Simulation summary

rVV10 gives a neutral Hf vacancy in HfTaS2Te2 (P3m1) (24-atom cell) a N(E) within ~0.4 eV of EF of 0.518 states/eV per atom.
HISS+SOC gives a (100) slab of YAuO (No. 129) (slab thickness = 7.6 Å) an electron affinity χ of 3.3 eV.
GGA-PBEsol predicts that a Na-for-Ca substitution (NaCa) in orthorhombic CaGeO3 perovskite (1 in every 8 substituted) has a substitutional energy of 5.0 eV.
LDA predicts that Fe2Zr3Si4 (No. 12) has a N(E) within ~0.4 eV of EF of 0.585 states/eV per atom.
r²SCAN predicts that a Li-for-Zn substitution (LiZn) in Rh4ZnGe2 (No. 123) (1 in every 4 substituted) has a substitutional energy of -0.3 eV.
r²SCAN predicts that neutral Pd on the Sc site (PdSc) in Sc3Rh2PdGa3 (No. 157) (27-atom supercell, elemental reference states) has a formation energy of 1.3 eV.
r²SCAN gives the (100) surface of Y2Ni2Sn (P4/mbm) (10.9 Å film) an average nearest-neighbour interatomic distance of 2.652 Å, a distance between the top and bottom atomic planes of the slab of 9.635 Å and a smallest interatomic separation of 2.439 Å.
r²SCAN predicts that Ca4Ag2ZnGa (No. 166) has an average volume per atom of 25 A^3/atom.